Simulation summary

Formula, Space group, System, expt., Theory, Work function [eV]
YTaC2, R-3m, (10-14) surface, -, r2SCAN+rVV10, 3.77
Sn2InFe3, P6/mmm, (0001)-oriented surface, -, DFT (r2SCAN), 4.79
Pb2Cu2La2CaAs4, P-3m1, (0001)-oriented surface, -, DFT (r2SCAN), 2.56
Rh4Cr2C, P-3m1, (10-11)-oriented surface, -, DFT (r2SCAN), 4.68
Y2Hf2N3, C2/m, (31-1) surface, -, DFT (r2SCAN), 3.03
Sc6S5, C2/m, (10-1)-oriented surface, -, DFT (r2SCAN), 2.80
Sn2Rh2Sc, Pmmn, (010)-oriented surface, -, DFT (r2SCAN), 4.00
YB12, Fm-3m, (110) surface, YB12 (Fm-3m): work function = 4.6 eV, DFT (r2SCAN), 3.58
Al2FeMnCr2, P4mm, (110)-oriented surface, -, DFT (r2SCAN), 4.70
La2BiTe, R-3m, (10-17) surface, -, r2SCAN+rVV10, 3.15
HgHf3N, Cmcm, (011)-oriented surface, -, DFT (r2SCAN), 3.75
SnZn2Zr, P4/mmm, (111)-oriented surface, -, DFT (r2SCAN), 4.34